{"compound": "monoclinic Al6Ru5", "space_group": "C2/m, no. 12", "system": "neutral Ru_i center, 33-atom simulation cell, Al-rich chemical potentials", "method": "HSE06", "remark": "doubtful: it includes the strain energy of another functional's geometry", "formation energy [eV]": 0.00}
{"compound": "Ca6AuAg", "space_group": "I4/mmm", "system": "neutral H interstitial, 32-atom cell, from the pure elements", "method": "LDA", "remark": "doubtful: it includes the strain energy of another functional's geometry", "formation energy [eV]": -1.02}
{"compound": "tetragonal Al3AuNi4", "space_group": "P4/mmm, no. 123", "system": "neutral V_Au center, 32-atom supercell, referenced to the pure elements", "method": "BLYP", "remark": "doubtful: it includes the strain energy of another functional's geometry", "formation energy [eV]": 0.53}
{"compound": "monoclinic ordered Ba0.2Ca0.8Te", "space_group": "C2/m, no. 12", "system": "neutral V_Te center (next to 6 Ca), 30-atom supercell, referenced to the pure elements", "method": "r2SCAN", "remark": "doubtful", "formation energy [eV]": 4.67}
{"compound": "ZrSi3O8", "space_group": "Cmmm", "system": "neutral O vacancy (next to 3 Si), 24-atom cell, from the pure elements", "method": "PBEsol", "formation energy [eV]": 6.13}
{"compound": "tetragonal Zn2CdMgO4", "space_group": "I-42m, no. 121", "system": "neutral V_Cd center, 32-atom supercell, referenced to the pure elements", "method": "HSE06", "remark": "doubtful: the cell, or its vacuum, may be too small for this result", "formation energy [eV]": 4.98}
{"compound": "tetragonal NiCrMg6O8", "space_group": "P4/mmm, no. 123", "system": "neutral Ni_Mg center (site 2 of 3), 32-atom supercell, referenced to the pure elements", "method": "PBEsol", "formation energy [eV]": 4.25}
{"compound": "HfTi5In6", "space_group": "Immm", "system": "neutral In vacancy (next to 2 Hf, 4 In and 6 Ti), 36-atom cell, from the pure elements", "method": "PBEsol", "formation energy [eV]": 2.34}
{"compound": "triclinic Mo3WS3Se5", "space_group": "P1, no. 1", "system": "neutral Se_S center (site 3 of 3), 24-atom supercell, referenced to the pure elements", "method": "vdW-DF-cx", "remark": "doubtful: it includes the strain energy of another functional's geometry", "formation energy [eV]": 0.80}
{"compound": "monoclinic ThBaK2S4", "space_group": "P2/m, no. 10", "system": "neutral Ba_i center, 32-atom supercell, referenced to the pure elements", "method": "r2SCAN", "formation energy [eV]": 0.91}
{"compound": "CaOCl", "system": "neutral Cl vacancy in a sheet, 24-atom cell, from the pure elements", "method": "SevenNet-l3i5+D3(BJ) (machine-learned potential)", "formation energy [eV]": 2.98}
{"compound": "orthorhombic Ti4Sr4O11", "space_group": "Pmm2, no. 25", "system": "neutral V_O center (site 5 of 5), 38-atom supercell, referenced to the pure elements", "method": "r2SCAN", "remark": "doubtful: it includes the strain energy of another functional's geometry", "formation energy [eV]": 6.23}
{"compound": "orthorhombic ordered Cs0.6Li0.4Br", "space_group": "Imm2, no. 44", "system": "neutral V_Br center (3-fold site), 30-atom supercell, referenced to the pure elements", "method": "r2SCAN+D4", "formation energy [eV]": 4.63}
{"compound": "monoclinic NaOH", "system": "neutral V_O center, 24-atom supercell, referenced to the pure elements", "method": "WC", "remark": "doubtful: it includes the strain energy of another functional's geometry", "formation energy [eV]": 3.59}
{"compound": "SiSbSe3", "system": "neutral V_Se center in a sheet, 30-atom supercell, referenced to the pure elements", "method": "r2SCAN+SOC", "remark": "doubtful: it includes the strain energy of another functional's geometry", "formation energy [eV]": 1.96}
{"compound": "trigonal MoZrN2", "space_group": "P31m, no. 157", "system": "neutral V_Mo center (6-fold site), 36-atom supercell, referenced to the pure elements", "method": "r2SCAN+rVV10", "formation energy [eV]": 4.12}
{"compound": "cubic Os7Yb4Ge6", "space_group": "Im-3m, no. 229", "system": "neutral V_Ge center, 34-atom supercell, referenced to the pure elements", "method": "PET-OMat-S (machine-learned potential)", "formation energy [eV]": 2.86}
{"compound": "HfTi2C2N", "space_group": "I4mm", "system": "neutral C vacancy (next to 4 Hf and 2 Ti), 30-atom cell, from the pure elements", "method": "HSE06", "remark": "doubtful: it includes the strain energy of another functional's geometry", "formation energy [eV]": 0.80}
{"compound": "rhombohedral AuPt3", "space_group": "R-3m, no. 166", "system": "neutral V_Au center, 36-atom simulation cell, Pt-rich chemical potentials", "method": "r2SCAN", "formation energy [eV]": 0.53}
{"compound": "ZrRuCo2B", "space_group": "P4/mmm", "system": "neutral Ru-on-Co antisite, 30-atom cell, from the pure elements", "method": "PBEsol", "formation energy [eV]": 0.15}
{"compound": "orthorhombic MgCaBa3", "space_group": "Cmcm, no. 63", "system": "neutral Ba_Ca center, 30-atom supercell, referenced to the pure elements", "method": "r2SCAN", "formation energy [eV]": 0.08}
{"compound": "monoclinic Cu2Rh7Sr3", "space_group": "C2/m, no. 12", "system": "neutral V_Cu center, 36-atom supercell, referenced to the pure elements", "method": "PBEsol", "formation energy [eV]": 1.32}
{"compound": "trigonal Al2V3HfC2", "space_group": "P3m1, no. 156", "system": "neutral v_C center (next to 3 Hf and 3 V), 32-atom supercell, referenced to the pure elements", "method": "SCAN+rVV10", "remark": "doubtful: it includes the strain energy of another functional's geometry", "formation energy [eV]": 2.84}
{"compound": "rhombohedral LaCa4", "space_group": "R-3m, no. 166", "system": "neutral V_Ca center (next to 9 Ca and 3 La), 35-atom simulation cell, Ca-rich chemical potentials", "method": "PET-OMat-S (machine-learned potential)", "formation energy [eV]": 1.09}
{"compound": "hexagonal PtTi6Te2", "space_group": "P-62m, no. 189", "system": "neutral V_Ti center (11-fold site), 27-atom supercell, referenced to the pure elements", "method": "optB88-vdW", "remark": "doubtful: it includes the strain energy of another functional's geometry", "formation energy [eV]": 1.01}
{"compound": "Ga7As5Sb2", "space_group": "P1", "system": "neutral Ga-on-Sb antisite (site 1 of 2), 28-atom cell, from the pure elements", "method": "optB88-vdW", "remark": "doubtful: it includes the strain energy of another functional's geometry", "formation energy [eV]": 0.76}
{"compound": "triclinic ordered Sn0.4Si0.2Ge0.4", "space_group": "P1, no. 1", "system": "neutral V_Si center (next to 3 Ge and 1 Sn), 30-atom supercell, referenced to the pure elements", "method": "HSE06", "remark": "doubtful: it includes the strain energy of another functional's geometry", "formation energy [eV]": 1.08}
{"compound": "tetragonal CuRh2Mo", "space_group": "I4/mmm, no. 139", "system": "neutral Cu_Rh center, 32-atom supercell, referenced to the pure elements", "method": "MACE-MPA-0 (machine-learned potential)", "formation energy [eV]": 0.82}
{"compound": "CoTeBr", "space_group": "Cm", "system": "neutral Co vacancy, 36-atom cell, from the pure elements", "method": "PET-OMat-S (machine-learned potential)", "remark": "doubtful: it includes the strain energy of another functional's geometry", "formation energy [eV]": 0.96}
{"compound": "CdSn5Se6", "space_group": "C2/m", "system": "neutral Sn-on-Se antisite (site 2 of 2), 36-atom cell, from the pure elements", "method": "HSE06", "formation energy [eV]": 1.81}
{"compound": "orthorhombic Al2InY5", "space_group": "Fmmm, no. 69", "system": "neutral V_In center, 32-atom supercell, referenced to the pure elements", "method": "PBEsol", "formation energy [eV]": 2.72}
{"compound": "Cr3WMo2C6", "space_group": "P3m1", "system": "neutral Mo vacancy (site 1 of 2), 48-atom cell, from the pure elements", "method": "optB86b-vdW", "remark": "doubtful: it includes the strain energy of another functional's geometry", "formation energy [eV]": 5.77}